mBJ gives SrO$_3$ [#41] a mean electron mass of 1.47 m_e. HSE06+D3(BJ) gives Sc$_3$AsS$_2$Se$_4$ [#8] a mean electron mass of 0.61 m_e. TASK gives Zn$_4$MgSe$_3$Te$_2$ [#160] a mean electron mass of 0.21 m_e. mBEEF gives In$_2$LiNaTe$_4$ [#82] a mean electron mass of 0.28 m_e. PBEsol predicts that Al$_2$GaB$_2$P$_5$ [#160] has a mean electron mass of 0.40 m_e. HSE06 predicts that HgCuAgSiTe$_4$ [#82] has a mean electron mass of 0.08 m_e. r2SCAN+D4 predicts that Ag$_2$Ba$_2$O$_3$ [#12] has a mean electron mass of 0.72 m_e. LDA+U predicts that BaSrMo2O8 [I-4m2] has a mean electron mass of 1.03 m_e.